Computed values

Crystal, Symmetry, System, Theory, Remark, Result
Mg2ZnSn3O6, "Fmm2, no. 42", -, r²SCAN, -, total (electronic + ionic) dielectric constant 9.2
Al2C, "P6_3/mmc, no. 194", -, GGA-PBEsol, doubtful, D(E) averaged from about 0.2 eV below to about 0.2 eV above E_F 0.064 states/eV per atom
HfTaW4, "Cmmm, no. 65", lattice parameters set to TiTaW4 values, LDA, -, D(E) averaged from about 0.2 eV below to about 0.2 eV above E_F 0.546 states/eV per atom
Mo2Al2C, "P6_3/mmc, no. 194", -, HSE, -, theoretical E_g 0.00 eV
In3AlNSb3, "Amm2, no. 38", -, PET-OMAD-S (machine-learned potential), -, volume 27.6 A^3/atom
Mg2CdZn2Se5, I-4m2, -, HSE, -, Debye temperature Θ_D from the average sound velocity 243.9 K
BaMgAlSn2, "I-4m2, no. 119", -, r²SCAN, -, lattice parameter a 4.686 Å; lattice parameter c 12.97 Å; crystal density 4.968 g/cc; avg. NN distance r_NN 3.033 Å; shortest Mg–neighbor distance in the first coordination shell 2.874 Å; longest Mg–X distance (X = first-shell neighbor) 2.874 Å
Mo2RhCo, "Pmmm, no. 47", uniaxially strained by +2.4% along [001], rev-vdW-DF2, -, D(E) averaged from about 0.2 eV below to about 0.2 eV above E_F 0.688 states/eV per atom; ⟨v_F⟩ 4.327 10⁵ m/s
Zr2RuPd, "Fm-3m, no. 225", -, r²SCAN-L, -, formation enthalpy -0.58 eV atom⁻¹
ZrZn, P4/mmm, -, HSE, doubtful: it includes the strain energy of another functional's geometry, formation enthalpy -0.30 eV atom⁻¹
RbCa2Cl5, "Immm, no. 71", under 4.5 GPa, GGA-PBEsol, -, theoretical E_g 4.35 eV
ordered In0.5Ga0.5As0.75Sb0.25, "P3m1, no. 156", (0001) plane strained biaxially by +0.5%, GGA-PBEsol, -, strain energy E_s 0.489 meV/atom; average of the two in-plane principal stresses (tension taken as positive) 0.573 GPa
PdCu2Sn2, P-6m2, -, GGA-PBEsol, -, bulk modulus B 111 GPa
SrGeNb2O8, "C2/m, no. 12", (001) plane strained biaxially by -1%, GGA-PBEsol, -, volume 14.8 A^3/atom
chalcostibite copper antimony disulphide, -, uniaxially strained by +1% along [001], r²SCAN+rVV10, -, strain energy E_s 0.389 meV/atom; σ_uniaxial (tensile > 0) 0.597 GPa
Li2CaSe2, "P-3m1, no. 164", -, DD-PBE0, -, theoretical minimum direct band gap 4.656 eV
MgTiRuIr, F-43m, -2% biaxial strain in the (111) plane, PET-MAD-S 1.6 (machine-learned potential), without LO-TO splitting, highest phonon wavenumber at q = 0 (without LO–TO splitting) 347 cm-1
ordered Sc0.5Al0.5N, "P3m1, no. 156", (0001) plane strained biaxially by -0.8%, PET-OMAD-S (machine-learned potential), -, strain energy E_s 1.035 meV/atom; average of the two in-plane principal stresses (tension taken as positive) -1.716 GPa
ordered Ga0.25Al0.75As0.5P0.25Sb0.25, "Pm, no. 6", +1% biaxial (001) strain at constant perpendicular cell length, r²SCAN, -, min. optical phonon freq. at Γ (imag. as negative) 60.91 cm-1
YScInN3, P3m1, -, GGA-PBEsol, -, Voigt–Reuss–Hill shear modulus 105.1 GPa; E_Hill 265.1 GPa; elastic stiffness constant C11 353.7 GPa; elastic stiffness constant C12 112.4 GPa; elastic stiffness constant C13 97.61 GPa
Ta2Co3Cu, "R-3m, no. 166", +2.25% [0001]/[1-100] shear strain, HSE, -, D(E) averaged from about 0.2 eV below to about 0.2 eV above E_F 0.346 states/eV per atom; strain energy E_s 2.274 meV/atom; τ 2.546 GPa
Rh2CuAl, "Fm-3m, no. 225", -, GGA-PBEsol, -, min. optical phonon freq. at Γ (imag. as negative) 182.0 cm-1
ordered AlAs0.6Sb0.4, "R3m, no. 160", -, GGA-PBEsol, -, average electron effective mass 0.10 mₑ
PdCuO2, "R-3m, no. 166", -, PBEsol+SOC, -, D(E) averaged from about 0.2 eV below to about 0.2 eV above E_F 0.799 states/eV per atom